Simulation summary

With r2SCAN, we obtain for the Mg$_{2}$CdS$_{3}$ (110) surface (Cmc2$_{1}$, #36) a surface formation energy of 0.6 J m-2. With r2SCAN, we obtain for the Sc$_{2}$Ti$_{2}$O$_{7}$ (110) surface (Fd$\bar{3}$m, #227) (remark: perhaps lowered by a distortion) a surface formation energy of 1.0 J m-2. Calculations on the cubic strontium zirconate (210) surface (Pm$\bar{3}$m, #221) with r2SCAN yield a surface formation energy of 1.3 J m-2. Calculations on the Pb$_{2}$Gd$_{2}$O$_{7}$ (111) surface (Fd$\bar{3}$m, #227) with r2SCAN yield a surface formation energy of 1.0 J m-2. Calculations on the PbIn$_{16}$Se$_{7}$S$_{16}$ (010) surface (Cm, #8) with r2SCAN (remark: perhaps lowered by a distortion) yield a surface formation energy of 0.4 J m-2. Calculations on the (311) surface of MgCr2O4 (Fd-3m) with r2SCAN yield a surface formation energy of 2.0 J m-2. Calculations on the (310) surface of Bi2B3Br3 (I4/mcm) with r²SCAN+rVV10 (remark: perhaps lowered by a distortion) yield a surface formation energy of 0.2 J m-2. With r²SCAN+rVV10, we obtain for the Ac$_{6}$AgS$_{4}$ (114) surface (I4/mmm, #139) a surface formation energy of 0.9 J m-2.